Computed values

Task: estimate the DFT-LDA result for a neutral Ca interstitial in CaMg14Nb [P-6m2] (48-atom cell).
Answer: density of states within about 0.4 eV of the Fermi level 0.599 states/eV per atom

Q: What does GGA-PBE give for ordered Hf0.5Ti0.5Si [P21/m] (under -0.8% of biaxial strain in the (001) plane (on the ordered crystal's own axes)) (remark: doubtful: the average over energy may be far from the value at the Fermi level itself, and can even change the other way)?
A: The density of states within about 0.4 eV of the Fermi level is 0.353 states/eV per atom.

Task: estimate the r2SCAN+rVV10 result for Mo-site W (site 2 of 2) in δ-molybdenum mononitride [P63mc] (1 in 16).
Answer: density of states within about 0.4 eV of the Fermi level 0.364 states/eV per atom

Task: estimate the GGA-PBE result for neutral O in an interstitial position in intermetallic Au7Cu [C2/m] (24-atom cell).
Answer: density of states within about 0.4 eV of the Fermi level 0.303 states/eV per atom

Task: estimate the GGA-PBE result for Ge-site Ga in C2GeSi2Sn [P3m1] (1 in 9).
Answer: density of states within about 0.4 eV of the Fermi level 0.126 states/eV per atom

Task: estimate the GGA-PBE result for intermetallic Ni2Al5 [R-3m].
Answer: density of states within about 0.4 eV of the Fermi level 0.409 states/eV per atom

Task: estimate the GGA-PBEsol result for a neutral vacant Si site (next to 2 Hf, 4 Si and 2 Ti) in ordered Hf0.25Ti0.75Si2 [Amm2] (36-atom cell).
Answer: density of states within about 0.4 eV of the Fermi level 0.297 states/eV per atom

Task: estimate the GGA-PBEsol result for a neutral vacant P site (next to 2 In and 4 Y) in yttrium indium phosphide Y3InP4 [Pm-3m] (32-atom cell).
Answer: density of states within about 0.4 eV of the Fermi level 0.258 states/eV per atom

Q: What does WC give for Ga-site Hg (next to 4 Ga and 8 Ta) in intermetallic Ta2Ga3 [P4/m] (1 in 18)?
A: The density of states within about 0.4 eV of the Fermi level is 0.445 states/eV per atom.

Q: What does r²SCAN give for a neutral Zr-on-W antisite in ZrWC [P3m1] (27-atom cell)?
A: The density of states within about 0.4 eV of the Fermi level is 0.479 states/eV per atom.

Task: estimate the r²SCAN result for a neutral Ge-on-W antisite (next to 3 Ge and 7 Si) in W3GeSi5 [Fmm2] (27-atom cell).
Answer: density of states within about 0.4 eV of the Fermi level 0.212 states/eV per atom

Task: estimate the GGA-PBE result for B-site P in AlB2-type tantalum diboride [P6/mmm] (under +0.75% of biaxial strain in the (0001) plane, 12.5% P).
Answer: density of states within about 0.4 eV of the Fermi level 0.393 states/eV per atom

Task: estimate the GGA-PBEsol result for Mg3CdCu8 [P-4m2].
Answer: density of states within about 0.4 eV of the Fermi level 0.381 states/eV per atom and energy of mixing from MgCu2 and CdCu2 in the Fd-3m structure -13.08 meV/atom

Q: What does DFT-LDA give for the sodium aluminum germanide NaAlGe [P4/nmm]?
A: The density of states within about 0.4 eV of the Fermi level is 0.169 states/eV per atom.

Task: estimate the DFT-LDA result for W substituting for Ta in TaNb3CN3 [P4mm] (1 in 4).
Answer: density of states within about 0.4 eV of the Fermi level 0.410 states/eV per atom

Task: estimate the optB86b-vdW result for a neutral Sn self-interstitial in NbS4Se2Sn2 [P3m1] (36-atom cell).
Answer: density of states within about 0.4 eV of the Fermi level 0.367 states/eV per atom

Task: estimate the PBE+D3(BJ) result for neutral O in an interstitial position in intermetallic NaAg2 [Fd-3m] (24-atom cell).
Answer: density of states within about 0.4 eV of the Fermi level 0.275 states/eV per atom

Task: estimate the GGA-PBEsol result for PbSiGeC [I212121].
Answer: density of states within about 0.4 eV of the Fermi level 0.112 states/eV per atom and energy of mixing from PbSiGe2 and PbSiC2 in the P-4m2 structure 103.5 meV/atom

Task: estimate the GGA-PBE result for the hafnium zirconium titanium nitride HfZrTi6N8 [Amm2].
Answer: density of states within about 0.4 eV of the Fermi level 0.415 states/eV per atom and energy of mixing from ZrTi3N4 and HfTi3N4 in the Cmmm structure -0.286 meV/atom

Task: estimate the r²SCAN result for AgCuMg2Ni2Y4 [Amm2].
Answer: density of states within about 0.4 eV of the Fermi level 0.721 states/eV per atom

Task: estimate the GGA-PBE result for a neutral vacant Hf site in ordered Hf0.4Zr0.6N [C2/m] (30-atom cell).
Answer: density of states within about 0.4 eV of the Fermi level 0.266 states/eV per atom

Task: estimate the GGA-PBEsol result for eta-AuSn4 [Ccce].
Answer: density of states within about 0.4 eV of the Fermi level 0.402 states/eV per atom

Q: What does GGA-PBEsol give for a neutral vacant C site in scandium niobium indium carbide ScNbInC [P-6m2] (32-atom cell)?
A: The density of states within about 0.4 eV of the Fermi level is 0.476 states/eV per atom.

Task: estimate the GGA-PBE result for α-wolfram.
Answer: density of states within about 0.4 eV of the Fermi level 0.474 states/eV per atom